At the DFT-PBEsol level, (Ca, Hf)-codoped w-AlN with Ca on 8.33% and Hf on 8.33% of cation sites ((0001) film, biaxial strain ε = -3%, one Al$_{40}$Ca$_4$Hf$_4$N$_{48}$ quasirandom cell, lowest-lying unconstrained +P to −P path found, 48 f.u.) (remark: not checked against measurements) shows a polarization reversal barrier of 86.1 meV per formula unit.
At the r²SCAN+rVV10 level, wurtzite ZnO with Ca on 25% of the cation sites ((0001) film at 0% biaxial strain, one quasi-random Zn36Ca12O48 cell, lowest unconstrained path found for polarization reversal in 48 formula units) (remark: not checked against measurements) shows a polarization reversal barrier of 46.2 meV per formula unit.
At the r²SCAN+rVV10 level, wurtzite GaN with Be on 4.17% of the cation sites and Hf on 4.17% of the cation sites (stress-free, one quasi-random Ga44Be2Hf2N48 cell, lowest unconstrained path found for polarization reversal in 48 formula units) (remark: not checked against measurements) shows a polarization reversal barrier of 114.6 meV per formula unit.
According to DFT-PBEsol, wurtzite AlN with Li on 4.17% of the cation sites and Hf on 8.33% of the cation sites (stress-free, one quasi-random Al42Hf4Li2N48 cell, lowest unconstrained path found for polarization reversal in 48 formula units) (remark: not checked against measurements) has a polarization reversal barrier of 70.4 meV per formula unit.
According to DFT-PBEsol, (Mg, Si)-codoped w-AlN with Mg on 16.7% and Si on 16.7% of cation sites ((0001) film, biaxial strain ε = -3%, one Al$_{32}$Mg$_8$Si$_8$N$_{48}$ quasirandom cell, lowest-lying unconstrained +P to −P path found, 48 f.u.) (remark: not checked against measurements) has a polarization reversal barrier of 88.0 meV per formula unit.
At the DFT (LDA) level, the polar Pca2₁ phase of ZrO$_2$ with 6.25 cat.% Sc and Cl on 3.12% of anion sites (unstressed, one Zr$_{30}$Sc$_2$O$_{62}$Cl$_2$ SQS, uniform polarization inversion, SA-type oxygen displacement across the cation planes, Pbcm structure on the path) (remark: not checked against measurements) shows a polarization reversal barrier of 109.6 meV per formula unit, an energy difference between the reversed and initial states at fixed dopant positions of 1.8 meV per formula unit and a ferroelectric polarization P$_s$ along c, half of the total reversal 2P_s of 61.8 μC/cm2.
According to r²SCAN+rVV10, (Ca, Ti)-codoped w-AlN with Ca on 8.33% and Ti on 8.33% of cation sites ((0001)-oriented film at -1% epitaxial strain, biaxial, one Al$_{40}$Ca$_4$Ti$_4$N$_{48}$ special quasirandom structure, uniform switching through the hexagonal layered (h-BN-type) phase) (remark: not checked against measurements) has a polarization reversal barrier of 442.8 meV per formula unit, an energy difference between the reversed and initial states at fixed dopant positions of 15.1 meV per formula unit and a ferroelectric polarization P$_s$ along c, half of the total reversal 2P_s of 131.8 μC/cm2.
According to DFT-r2SCAN, polar orthorhombic (Pca21) Hf0.5Zr0.5O2 with Sr on 3.12% of the cation sites and compensating vacancies on 1.56% of the O sites ((111) film at 0% biaxial strain, one quasi-random Zr16Hf15SrO63 cell, uniform polarization reversal through the tetragonal structure) (remark: not checked against measurements) has a polarization reversal barrier of 57.3 meV per formula unit, an energy difference between the reversed and initial states at fixed dopant positions of 28.6 meV per formula unit and a ferroelectric polarization P$_s$ along c, half of the total reversal 2P_s of 47.1 μC/cm2.
According to DFT-r2SCAN, (Li, Hf)-codoped w-AlN with Li on 2.08% and Hf on 4.17% of cation sites (stress-free, one Al$_{45}$Hf$_2$LiN$_{48}$ SQS, homogeneous ferroelectric reversal along the path through the layered-hexagonal nonpolar reference) (remark: not checked against measurements) has a polarization reversal barrier of 190.5 meV per formula unit, an energy difference between the reversed and initial states at fixed dopant positions of -2.0 meV per formula unit and a ferroelectric polarization P$_s$ along c, half of the total reversal 2P_s of 131.1 μC/cm2.
According to DFT-r2SCAN, cation-codoped polar orthorhombic HfO$_2$ containing Sr (3.12% of cation sites) and Ta (6.25% of cation sites) (zero external stress, single Hf$_{29}$Ta$_2$SrO$_{64}$ SQS cell, concerted ferroelectric switching via tetragonal geometry) (remark: not checked against measurements) has a polarization reversal barrier of 69.2 meV per formula unit, an energy difference between the reversed and initial states at fixed dopant positions of -5.9 meV per formula unit and a ferroelectric polarization P$_s$ along c, half of the total reversal 2P_s of 51.7 μC/cm2.
At the DFT-PBEsol level, wurtzite Al0.75Sc0.25N with Zn on 4.17% of the cation sites and Zr on 4.17% of the cation sites (stress-free, one quasi-random Al32Sc12Zr2Zn2N48 cell, uniform polarization reversal through the layered hexagonal structure) (remark: not checked against measurements) shows a polarization reversal barrier of 70.1 meV per formula unit, an energy difference between the reversed and initial states at fixed dopant positions of 9.2 meV per formula unit and a ferroelectric polarization P$_s$ along c, half of the total reversal 2P_s of 111.2 μC/cm2.
According to DFT (LDA), (Li, P)-codoped w-AlN with Li on 4.17% and P on 4.17% of cation sites (zero external stress, single Al$_{44}$Li$_2$P$_2$N$_{48}$ SQS cell, lowest-lying free (unconstrained) switching path found, 48-f.u. cell) (remark: not checked against measurements) has a polarization reversal barrier of 84.5 meV per formula unit.